Computed values

| compound | symmetry | system | method | remark | ⟨vF⟩ [10⁵ m/s] |
|---|---|---|---|---|---|
| LuSi | Cmcm | on the lattice of HfSi | HISS | doubtful | 5.855 |
| La2RuPd | P4/mmm | - | DFT-HSE06 | doubtful | 4.847 |
| Mn3Ni | Pm-3m | - | DFT-HSE06 | doubtful | 4.010 |
| TiZrZn2 | Fm-3m | on the lattice of HfZrZn2 | revTPSS | doubtful | 2.536 |
| ZrPdGa | P-6m2 | on the lattice of NbPdGa | SG4 | - | 5.474 |
| CrB-type SrSi | - | - | LAK | doubtful | 3.682 |
| Sr2Ag | I4/mmm | on the lattice of Ba2Ag | r²SCAN+D4 | - | 4.186 |
| WMoAl2 | Pm | on the lattice of WMoNi2 | TM | doubtful | 5.092 |
| AuInSb2 | P4mm | - | DFT (LDA) | doubtful | 8.815 |
| PtAu2Zn | P4mm | on the lattice of NiAu2Zn | DFT-PBEsol | doubtful: two programs disagree under PBEsol | 10.20 |
| Sc2ZrZn | P4/mmm | - | mBEEF | doubtful | 2.335 |
| Pt3Cu | I4/mmm | - | SOGGA | doubtful | 2.656 |